At the r²SCAN+rVV10 level, AsBi3S3Te3 (R3m) shows a per-atom electron population of the occupied Te(5s) states of 1.9, a normalized first moment of the occupied Te 5s projected density of states about the VBM of -10.78 eV, a per-atom electron population of the occupied Te(5p) states of 4.2, a normalized first moment of the occupied Te 5p projected density of states about the VBM of -2.35 eV, a per-atom electron population of the occupied S(3p) states of 4.7 and a normalized first moment of the occupied S 3p projected density of states about the VBM of -2.74 eV.

At the r²SCAN level, Nb2Ni3Ga (Fmmm) shows a per-atom electron population of the occupied Nb(4d) states of 4.4, a niobium 4d band centre (filled states only, Fermi level at zero) of -2.60 eV, a per-atom electron population of the occupied Ni(3d) states of 8.8, a nickel 3d band centre (filled states only, Fermi level at zero) of -2.00 eV, a per-atom electron population of the occupied Ga(4s) states of 1.1 and a gallium 4s band centre (filled states only, Fermi level at zero) of -7.65 eV.

At the r²SCAN+rVV10 level, ErTeI (Pmmn) shows a per-atom electron population of the occupied Er(5d) states of 1.9, a per-atom electron population of the occupied Te(5s) states of 1.7, a normalized first moment of the occupied Te 5s projected density of states about the VBM of -10.35 eV, a per-atom electron population of the occupied Te(5p) states of 4.6, a normalized first moment of the occupied Te 5p projected density of states about the VBM of -1.86 eV and a per-atom electron population of the occupied I(5p) states of 5.3.

According to r²SCAN, IKO6Sb4 (P6/mmm) has a per-atom electron population of the occupied O(2p) states of 5.0, a normalized first moment of the occupied O 2p projected density of states about the VBM of -3.41 eV, a per-atom electron population of the occupied I(5p) states of 5.6 and a normalized first moment of the occupied I 5p projected density of states about the VBM of -1.31 eV.

According to r²SCAN, Cs2PtF6 (Fm-3m) has a per-atom electron population of the occupied Cs(5p) states of 6.0, a normalized first moment of the occupied Cs 5p projected density of states about the VBM of -5.61 eV, a per-atom electron population of the occupied Pt(5d) states of 7.4, a normalized first moment of the occupied Pt 5d projected density of states about the VBM of -3.04 eV, a per-atom electron population of the occupied F(2p) states of 5.6 and a normalized first moment of the occupied F 2p projected density of states about the VBM of -3.14 eV.

According to r²SCAN, Pt3SiY (I4mm) has a per-atom electron population of the occupied Y(4d) states of 2.0, an yttrium 4d band centre (filled states only, Fermi level at zero) of -3.17 eV, a per-atom electron population of the occupied Pt(5d) states of 9.0, a platinum 5d band centre (filled states only, Fermi level at zero) of -3.89 eV, a per-atom electron population of the occupied Si(3p) states of 2.8 and a silicon 3p band centre (filled states only, Fermi level at zero) of -4.82 eV.

At the r²SCAN+U level, CrO6SnY (Cc) shows a per-atom electron population of the occupied Y(4d) states of 1.0, a normalized first moment of the occupied Y 4d projected density of states about the VBM of -2.99 eV, a per-atom electron population of the occupied Cr(3d) states of 3.8, a normalized first moment of the occupied Cr 3d projected density of states about the VBM of -3.65 eV, a per-atom electron population of the occupied Sn(5s) states of 0.6 and a normalized first moment of the occupied Sn 5s projected density of states about the VBM of -6.23 eV.

According to r²SCAN, VPtGa (P21/m) has a per-atom electron population of the occupied V(3d) states of 3.9, a vanadium 3d band centre (filled states only, Fermi level at zero) of -1.72 eV, a per-atom electron population of the occupied Pt(5d) states of 8.9, a platinum 5d band centre (filled states only, Fermi level at zero) of -3.85 eV, a per-atom electron population of the occupied Ga(4s) states of 1.2 and a gallium 4s band centre (filled states only, Fermi level at zero) of -7.27 eV.